{"formula": "Al substituted for Ti at the (131) twin boundary in TiSi₂ (C54 structure)", "case": "coverage of 1.37 solute atoms per nm², with c the longest axis and a the shortest", "xc": "LAK + Landauer transport", "remark": "the same calculation in r2SCAN missed its lab check on pure metals' clean boundaries; may not be converged", "segregation-induced change in GB specific resistance [fΩ m²]": -0.17, "resistance–area product (RA) [fΩ m²]": 1.74, "R̄ [%]": 52.2, "Landauer conductance divided by cross-sectional area [×10¹⁵ S/m²]": 0.3002}
{"formula": "I-covered Si(100) at 10.2 I atoms/nm², starting from the clean p(2×2) buckled-dimer surface", "case": "1.18 nm^2 surface supercell", "xc": "r2SCAN+rVV10", "remark": "a rebuilt layer, which a real surface needn't reach", "mean net atomic charge (Bader) of added I with 1 Si neighbours [e]": -0.50, "d_I-Si (avg.), added I bound to 1 Si [Å]": 2.467}
{"formula": "an extra Ta atom in amorphous SiO2", "case": "charge +1, mean over cells", "xc": "r2SCAN meta-GGA", "remark": "a learned potential made the glass; an electronic state is unsure", "Bader charge of Ta at the migration saddle point [e]": 1.42, "total magnetization at the diffusion saddle point [μ_B]": 1, "closest-atom distance from Ta in the transition-state configuration for migration [Å]": 1.88, "strain energy of the amorphous host at the migration saddle point [eV]": 6.67}
{"formula": "Si vacancy near the pseudomorphic Si₀.₅Ge₀.₅/Si(001) interface", "case": "site with 4 bonded Si neighbours, 7.5 Å into Si from interface 1", "xc": "HISS", "remark": "one site in one model; one charge is only metastable; the same calculation in HSE06 missed its lab check", "trap energy E_T − E_V for the +2/+1 transition, with respect to the Si₀.₅Ge₀.₅ valence band [eV]": -0.34, "trap energy E_T − E_V for the +1/0 transition, with respect to the Si₀.₅Ge₀.₅ valence band [eV]": -0.07}
{"formula": "reaction of 5 Ti(CH₃)Cl₃(g) with 27 SiHCl₃(g) to give Ti₅Si₃(s), 24 SiCl₄(g), 11 H₂(g) and 5 CH₄(g)", "xc": "ωB97M(2) with measured sublimation enthalpies and rev-vdW-DF2's formation energy of the solid", "remark": "the same calculation in ωB97M-V missed its lab check", "heat of reaction at 298 K (ΔH) [eV]": -5.59}
{"formula": "elementary step SiHI₂* → SiI₂* + H* on the Si termination of Mo₃Si(110) at 14.8 nm⁻² F precoverage", "case": "cell cross-section 1.35 nm^2", "xc": "RPBE//rev-vdW-DF2", "remark": "the surface itself rearranges; the layer rearranges into a higher form than its reference, and a lower one may exist; the layer has a lower arrangement that the search missed; may include a further rebuilding of the surface", "activation energy (E_a) relative to the adsorbed reactant state [eV]": 0.72}
{"formula": "aqueous-phase reaction between H₂O and Ge(GeH₃)₃(OGeH₃) forming GeH₄ and Ge(OH)(GeH₃)₂(OGeH₃)", "case": "solutes in molecular (undissociated) form, 1 M in pure water, implicit solvation only", "xc": "PBE0-D3(BJ)/SMD//B3LYP-D4", "remark": "checked against only a few measurements", "reaction free energy at 25 °C [kJ mol⁻¹]": 0.8}
{"formula": "non-crystalline Ga-Zn oxide of metal composition Ga:Zn = 1:2", "case": "Ga atom (bonded to 4 O; 3.35 Å from the defect) at an O vacancy (charge +2; the missing O was bonded to 2 Ga and 1 Zn; nearest metals Zn at 2.8 Å, Ga at 2.9 Å, Ga at 3.0 Å, Zn at 3.0 Å and Ga at 3.3 Å)", "xc": "r2SCAN meta-GGA", "remark": "such values missed their lab check; a learned potential made the glass; includes a lasting rearrangement of the glass", "nuclear quadrupole coupling constant C_Q of ⁷¹Ga [MHz]": 14.5, "electric-field-gradient (EFG) asymmetry η": 0.25}
{"formula": "single Co adatom on the Al_0.75Ga_0.25 top layer of Al(111)", "xc": "transition-state theory on RPBE with r2SCAN+rVV10's prefactor", "remark": "not checked against measurements; the adatom is metastable, as it's lower once it enters or rearranges the surface; functionals disagree on its spin; the added element's arrangement is assumed; the prefactor is assumed, and may be tenfold off; only a scale, as the barrier is under 3 kT", "single-path rate of place exchange between adatom and surface atom at 400 °C [s⁻¹]": 2.9e+11}
{"formula": "homogeneous gas reaction MoBr₄ + SiCl₃ → MoBr₃ + SiBrCl₃ (abstraction route)", "xc": "transition-state theory with Eckart tunneling on ωB97M-V//ωB97X-D3(BJ)", "remark": "not checked against measurements; overstated, as the saddle lies below the reactants", "log10 of the high-pressure-limit rate constant (cm³ molecule⁻¹ s⁻¹) at 100 °C": -11.3, "log10 of the high-pressure-limit rate constant (cm³ molecule⁻¹ s⁻¹) at 200 °C": -12.2, "log10 of the high-pressure-limit rate constant (cm³ molecule⁻¹ s⁻¹) at 300 °C": -12.8, "log10 of the high-pressure-limit rate constant (cm³ molecule⁻¹ s⁻¹) at 400 °C": -13.2}
{"formula": "amorphous Ti54W36N10", "case": "melt-quenched", "xc": "r2SCAN on PBEsol geometries", "remark": "a learned potential made the glass", "approximate relative weight of Ti states in the projected DOS at E_F [%]": 64, "approximate relative weight of W states in the projected DOS at E_F [%]": 35, "approximate relative weight of N states in the projected DOS at E_F [%]": 1}
{"formula": "bare Ge(100), with buckled dimers (p(2×2))", "case": "S atom (bonded to 2 H, and to Ge of the surface) of intact adsorbed H2S, coverage 0.78 per nm²", "xc": "r2SCAN on r2SCAN+rVV10 geometries", "remark": "less sure, as electrons probably drifted into a level that the hole pulls down", "Bader charge on S in the core-hole state, including the charge of the hole [e]": -0.10, "adsorbate's uptake of Bader electrons in response to core ionisation (overstates the charge transfer)": 0.50}
{"formula": "a shorted capacitor of polar (Pca21) HfO2 (111) between Ru(0001) electrodes", "case": "6 cation planes thick, hcp Ru strained to fit the film, abrupt single-domain model, polarization counted from cubic fluorite, with 1/2 H added for each outermost cation at its top interface, polarized away from the top interface", "xc": "r2SCAN+rVV10", "remark": "not checked against measurements", "out-of-plane electric field E_z inside the film (negative if antiparallel to P) [MV/cm]": 0.5}
{"formula": "amorphous InGaZnO_x (In/Ga/Zn molar ratio 1/1/2)", "case": "Zn atom (neighbours O at 1.86, 1.86 and 1.87 Å; nearest metal Zn at 2.93 Å; 2.38 Å from the defect) at an O vacancy (charge +2; the missing O was bonded to 1 Ga and 2 Zn; nearest metals Zn at 2.4 Å, Zn at 2.5 Å, Ga at 3.0 Å, Zn at 3.1 Å and Ga at 3.3 Å)", "xc": "LAK ΔSCF on r2SCAN geometries", "remark": "not checked against measurements; a learned potential made the glass; without the cell's charged background, about 0.2 eV higher per unit of positive charge", "ΔBE(Zn 2p) relative to the Zn mean in the defect-free film [eV]": 0.53}
{"formula": "hydrogen interstitial (H_i) in the vicinity of the monolayer WSe₂/a-Al₂O₃ interface", "case": "0.4 Å into the monolayer WSe2 from interface 2, bonded to 1 O at charge +1, bonded to 1 Al at charge -1, Fermi level at the VBM of monolayer WSe2, against H2 molecules", "xc": "r2SCAN+rVV10", "remark": "one site in one model; a charge may be bound only by the small cell; not checked against measurements", "defect formation energy in charge state 0 [eV]": 1.86}
{"formula": "non-crystalline Ga-Zn oxide of metal composition Ga:Zn = 2:1", "case": "O atom (bonded to 2 Ga and 1 Zn; 3.71 Å from the defect) at interstitial H (charge +1; as a hydroxyl; nearest metals Ga at 2.3 Å, Zn at 2.5 Å, Zn at 2.5 Å, Ga at 2.9 Å and Ga at 3.1 Å)", "xc": "r2SCAN meta-GGA", "remark": "such values missed their lab check; a learned potential made the glass", "¹⁷O quadrupole coupling constant (C_Q) [MHz]": 5.10, "electric-field-gradient (EFG) asymmetry η": 0.20}
{"formula": "hydrolytic cleavage of the aluminum–nitrogen bond of the AlN model compound Al(OH)₂(H₂O)-NHAl(OH)₂(H₂O) facilitated by aqueous NH₃", "case": "microsolvated by 3 additional H2O, c(etchant) = 1 mol/L, bond hydrolysis", "xc": "ωB97M-V/SMD//B3LYP-D4", "remark": "this method missed its lab check; the metal has fewer neighbors than in many solids, so may react far more easily than its film; the metal may hold too few waters; ωB97M-V's barriers on metals are below measured ones; forms with a further bridge, which can be much lower, were left out", "free energy of activation ΔG_act (25 °C, max. rise from reactants or any prior minimum) [kJ mol⁻¹]": 47.0, "log10 of the reaction rate per bond in 1/s from the Eyring equation at 25 °C with 1 M etchant": 4.6}
{"formula": "trisilicon tetranitride", "sg": "P31c", "case": "α-Si₃N₄-type, (112̄0)[0001] shear, other stresses relaxed", "xc": "RPBE", "remark": "the same calculation in r2SCAN missed its lab check; the indices depend on the axes' setting, which may be turned 180° about c from the usual one", "ideal shear strength τ_max (first peak of true stress vs. strain) [GPa]": 28.8}
{"formula": "the reaction cyclo[C(CHCH2)CHCHCHCH]* → cyclo[C(CHCH)CHCHCHCH]* + H* on Al-terminated Ni2Al3(10-11)", "xc": "harmonic transition-state theory on RPBE//rev-vdW-DF2", "log10 of the rate constant of the forward reaction in s⁻¹ at 200 °C": -4.8, "log10 of the rate constant of the forward reaction in s⁻¹ at 300 °C": -1.6, "log10 of the rate constant of the forward reaction in s⁻¹ at 400 °C": 0.6, "300 °C reverse rate constant per site at unit coverages, log10(k/s⁻¹)": 0.8}
{"formula": "amorphous InGaZnO_x (In/Ga/Zn molar ratio 1/1/4)", "case": "O atom (bonded to 1 In and 3 Zn at 1.92 to 2.30 Å), pristine structure from quench run 5", "xc": "r2SCAN with semicore states", "remark": "such values missed their lab check; a learned potential made the glass", "¹⁷O quadrupole coupling constant (C_Q) [MHz]": -2.01}
{"formula": "α-cristobalite SiO2(101) with 4.9 single silanols per nm²", "case": "band of the bend of OH bonded to Si (mixed with the Si-O stretch of OH bonded to Si; motion of the slab's own bonds; 4 modes per cell) at the reacting site after the step O-SiMe3* + SiCl4 → O-SiCl3* + SiMe3Cl (earlier: SiMe3(NMe2) binds at O-H and loses NMe2 as HNMe2), 1.6 nm² cell", "xc": "HSE06-D3(BJ)", "remark": "not checked against measurements; the product may have lower forms", "IR intensity per cell from the dynamic dipole normal to the surface [km/mol]": 330}
{"formula": "the reaction Ru(PhEt)* + O* → Ru* + cyclo[C(CH2CH3)CH(O)CHCHCHCH]* on Ru(10-11)", "case": "PhEt: ethylbenzene", "xc": "rev-vdW-DF2", "remark": "this method missed its lab check; the saddle is only one stage's, and another may be higher; DFT didn't follow the whole path", "reaction barrier referenced to the separately adsorbed reactants [eV]": 2.41}
{"formula": "Mo(CO)6 adsorbed on hydroxylated bixbyite In2O3(111), with 3.4 bridging OH per nm²", "case": "coverage 0.56 per nm², intact", "xc": "r2SCAN+rVV10", "shortest bond length between an O atom of the adsorbate and an In atom of the surface [Å]": 2.20, "shortest bond length between an C atom of the adsorbate and an O atom of the surface [Å]": 1.37, "O-H(surf)···O hydrogen bond length (shortest, H···O) [Å]": 2.07, "largest Mo-C bond length change upon adsorption [Å]": 0.197, "largest C-O bond length change upon adsorption [Å]": 0.121}
{"formula": "gaseous WOF2", "case": "name: difluorooxotungsten", "xc": "binary-encounter-Bethe (BEB) theory on G0W0 levels//ωB97X-D3(BJ)", "remark": "not checked against measurements", "10 eV total electron ionisation (EI) cross-section [Å²]": 0.172, "12 eV total electron ionisation (EI) cross-section [Å²]": 0.507, "15 eV total electron ionisation (EI) cross-section [Å²]": 1.06, "20 eV total electron ionisation (EI) cross-section [Å²]": 2.54, "30 eV total electron ionisation (EI) cross-section [Å²]": 5.01, "50 eV total electron ionisation (EI) cross-section [Å²]": 7.32}
{"formula": "amorphous InGaZnO_x (In/Ga/Zn molar ratio 1/4/1)", "case": "O atom (neighbours Ga at 1.88 Å (which has 3 O), Zn at 1.92 Å (4 O), In at 2.09 Å (5 O); 2.92 Å from the defect) at an O vacancy (charge 0; the missing O was bonded to 3 Ga and 1 Zn; nearest metals Ga at 1.4 Å, Ga at 1.8 Å, Ga at 2.4 Å, Zn at 2.5 Å and Ga at 3.7 Å)", "xc": "r2SCAN meta-GGA", "remark": "not checked against measurements; a learned potential made the glass; with the core hole its sign may differ", "initial-state contribution to the O 1s binding energy shift from the average over O atoms in the defect-free film [eV]": -0.27, "initial-state O 1s core-level binding energy shift relative to the same atom in the defect-free structure [eV]": -0.34}
{"formula": "tantalum mononitride", "sg": "P6̄2m", "case": "Os in solid solution, element-rich limits at μ_i = μ_i(pure element) or where a vacancy formation energy reaches zero, other compounds neglected", "xc": "PBEsol on r2SCAN geometries", "remark": "not checked against measurements; may not be converged with the cell's size; this route is in doubt", "Ta-rich equilibrium activation enthalpy of interstitial diffusion, with its most stable site as the zero of energy [eV]": 7.23, "N-rich equilibrium activation enthalpy of interstitial diffusion, with its most stable site as the zero of energy [eV]": 9.92}
{"formula": "indium(III) arsenide", "sg": "F4̄3m", "case": "constant hydrostatic P = 4 GPa, tension ∥ [111], other σ_ij relaxed, σ and ε referenced to the state under P alone", "xc": "r2SCAN meta-GGA", "strain enthalpy at 15% tensile strain [meV per atom]": 176.1, "strain enthalpy at 17.5% tensile strain [meV per atom]": 232.0, "strain enthalpy at 20% tensile strain [meV per atom]": 290.9, "strain enthalpy at 21.4% tensile strain [meV per atom]": 324.9, "strain enthalpy at 22.5% tensile strain [meV per atom]": 350.7, "strain enthalpy at 23.8% tensile strain [meV per atom]": 380.1}
{"formula": "orthorhombic (Pca2_1) HfO₂(001) ferroelectric capacitor with Mo(110) electrodes at zero bias", "case": "abrupt single-domain model, 10 cation planes across the film, bcc Mo lattice-matched to the film by strain, cubic fluorite as the polarization reference", "xc": "r2SCAN+rVV10", "remark": "not checked against measurements", "electrode ε_2 (lower principal value, matched to film, tensile +) [%]": 0.3, "major principal strain imposed on the electrode to fit the film (positive in tension) [%]": 2.1}
{"formula": "amorphous InGaZnO_x (In/Ga/Zn molar ratio 10/1/1)", "case": "O atom (bonded to 3 In and 1 Zn; 2.88 Å from the defect) at an O vacancy holding one H (charge +1; as H on metal; the missing O was bonded to 3 In and 1 Zn; nearest metals In at 2.2 Å, In at 2.3 Å, Zn at 2.7 Å, In at 2.7 Å and Zn at 3.6 Å)", "xc": "r2SCAN meta-GGA", "remark": "not checked against measurements; a learned potential made the glass; without the cell's charged background, about 0.2 eV higher per unit of positive charge; with the core hole its sign may differ", "initial-state contribution to the O 1s binding energy shift from the average over O atoms in the defect-free film [eV]": 0.24, "initial-state O 1s core-level binding energy shift relative to the same atom in the defect-free structure [eV]": 0.01}
{"formula": "wurtzite gallium(III) nitride", "sg": "P6₃mc", "case": "defect pair of the Ga self-interstitial and P at the N position, charge +3, Cs symmetry, local vibrational mode: the 2nd highest of 3, in a phonon gap", "xc": "r2SCAN meta-GGA", "kinetic energy distribution (KED) fraction for the P atom in the defect": 0.67, "fraction of the mode's kinetic energy on a Ga atom 2.25 Å from the defect's P atom": 0.08, "fraction of the mode's kinetic energy on a nearby N atom": 0.06, "fraction of the mode's kinetic energy on a Ga atom 2.42 Å from the defect's P atom": 0.03, "fraction of the mode's kinetic energy on a Ga atom 2.28 Å from the defect's P atom (larger fraction of 2 such atoms)": 0.03, "lesser of the fractional contributions to the mode kinetic energy from the 2 Ga neighbours 2.28 Å away from the P of the defect": 0.02}
{"formula": "wet-etch step in which aqueous HF₂⁻ and NH₄⁺ together break the Hf-O bond of the HfO₂ model Hf(OH)₃-OHf(OH)₃", "case": "reactants plus 3 explicit H2O, preformed etchant complex conc. 1 M, incoming group attaches to the metal first", "xc": "B3LYP-D4/C-PCM", "remark": "this method missed its lab check; the metal has fewer neighbors than in many solids, so may react far more easily than its film; the metal may hold too few waters; ωB97M-V's barriers on metals are below measured ones; forms with a further bridge, which can be much lower, were left out", "increase in Gibbs energy at 25 °C across the pair of points setting the barrier in ωB97M-V [kJ mol⁻¹]": 54.9}
{"formula": "4H-carborundum", "sg": "P6₃mc", "case": "defect pair of Ti at the Si position and Cl at the C position, 4H polytype, charge -1, spin 1, on the quasi-cubic site of C and the quasi-cubic site of Si, about Cs symmetry, nucleus: Si with 4 C at 1.81 to 1.91 Å, 3.17 Å from the atom with the most spin, mean of 2 alike", "xc": "HSE06 hybrid DFT", "remark": "the isotropic part lacks core polarization", "weakest principal silicon-29 hyperfine coupling [MHz]": -6.72, "intermediate-magnitude principal value of the ²⁹Si hyperfine tensor [MHz]": -7.43, "largest-magnitude principal component of A(²⁹Si) [MHz]": -8.72}